| crystal | symmetry | theory | result |
|---|---|---|---|
| YMg<sub>9</sub>Pd<sub>2</sub> | I4<sub>1</sub>/amd | r²SCAN | 4d-projected local density of states at the Fermi level per eV per yttrium atom 2.25; 4d-projected local density of states at the Fermi level per eV per palladium atom 0.17 |
| Zr<sub>4</sub>IrAu | P4/mmm | r²SCAN | 4d-projected local density of states at the Fermi level per eV per zirconium atom 0.48; 5d-projected local density of states at the Fermi level per eV per iridium atom 0.77; 5d-projected local density of states at the Fermi level per eV per gold atom 0.080 |
| Y<sub>2</sub>Rh<sub>4</sub>Ga<sub>3</sub>Al | P-4m2 | r²SCAN | 4d-projected local density of states at the Fermi level per eV per yttrium atom 0.60; 4d-projected local density of states at the Fermi level per eV per rhodium atom 0.35; 4s-projected local density of states at the Fermi level per eV per gallium atom 0.044; 4p-projected local density of states at the Fermi level per eV per gallium atom 0.37; 3p-projected local density of states at the Fermi level per eV per aluminum atom 0.42 |
| Ag<sub>4</sub>Zn<sub>2</sub>Al<sub>5</sub> | C2/m | r²SCAN | 4d-projected local density of states at the Fermi level per eV per silver atom 0.039; 3d-projected local density of states at the Fermi level per eV per zinc atom 0.006; 3p-projected local density of states at the Fermi level per eV per aluminum atom 0.21 |